DFT results

At the MACE-MPA-0 (machine-learned potential) level, K$_{2}$SnNbO$_{6}$ in No. 225 shows a formation energy of -2.06 eV per atom.

According to optB88-vdW, CaAg3Zn2 in Cmmm has a formation energy of -0.28 eV per atom.

According to DFT-PBEsol, Hf$_{5}$Ru$_{3}$ in No. 123 has a formation energy of -0.54 eV per atom.

At the DFT-r2SCAN level, Zr$_{4}$PdPt in No. 123 shows a formation energy of -0.65 eV per atom.

According to DFT-PBEsol, stannite-type Cu$_{2}$HgGeS$_{4}$ has a formation energy of -0.34 eV per atom.

At the MACE-MPA-0 (machine-learned potential) level, Ru$_{3}$Zn in No. 187 shows a formation energy of 0.02 eV per atom.

At the BEEF-vdW level, Ca$_{2}$Pt$_{2}$Cd in No. 71 shows a formation energy of -0.82 eV per atom.

According to optB86b-vdW, Sr2SI2 in R-3m has a formation energy of -2.16 eV per atom.

According to vdW-DF-cx, FeSi$_{2}$ in No. 69 (remark: doubtful: it includes the strain energy of another functional's geometry) has a formation energy of -0.36 eV per atom. As measured, FeSi2 (β-lebeauite, Cmce) has a formation enthalpy of -19.4 kcal/mol (298 K).

According to PET-OMat-S (machine-learned potential), Ga$_{6}$As$_{5}$Sb in No. 115 has a formation energy of -0.29 eV per atom.

According to rev-vdW-DF2, Rb$_{2}$CaMgF$_{6}$ in No. 225 has a formation energy of -3.46 eV per atom.

According to PET-OMat-S (machine-learned potential), Ca$_{3}$MgTe$_{4}$ in No. 215 has a formation energy of -1.27 eV per atom.

According to DFT-PBEsol, TiVC in No. 109 has a formation energy of -0.57 eV per atom.

According to DFT-PBEsol, CsKHgF$_{6}$ in No. 156 has a formation energy of -1.80 eV per atom.

At the DFT-PBEsol level, Na$_{2}$In$_{3}$BrCl$_{4}$ in No. 12 shows a formation energy of -1.16 eV per atom.

At the r2SCAN+D3(BJ) level, KNa2LaI6 in R3 (remark: doubtful: it includes the strain energy of another functional's geometry) shows a formation energy of -1.84 eV per atom.

At the SevenNet-l3i5 (machine-learned potential) level, Y$_{3}$HfO in No. 221 shows a formation energy of -1.06 eV per atom.

According to BEEF-vdW, Ta$_{4}$GaSi in No. 97 has a formation energy of -0.38 eV per atom.

According to optB88-vdW, ZnMoS$_{4}$ in No. 13 has a formation energy of -0.60 eV per atom.

According to DFT-HSE06, Ba$_{4}$N$_{2}$FI in No. 166 has a formation energy of -1.45 eV per atom.

According to DFT-PBEsol, YAg$_{4}$Al in No. 216 has a formation energy of -0.19 eV per atom.

According to SOGGA11, ordered Ba$_{0.5}$Ca$_{0.5}$ in No. 166 has a formation energy of 0.07 eV per atom.

At the r2SCAN+D3(BJ) level, Ga$_{2}$Se$_{3}$ in No. 12 shows a formation energy of -0.61 eV per atom. Experiment gives Ga2Se3 (phase not stated) a formation enthalpy of -406 kJ/mol.

At the DFT-r2SCAN level, ordered K$_{0.5}$Na$_{0.5}$Mg$_{0.25}$Zn$_{0.75}$P in No. 42 shows a formation energy of -0.58 eV per atom.